Calculated properties

Hf3MoW2N6 (space group R32) by r2SCAN => E_f -0.92 eV/atom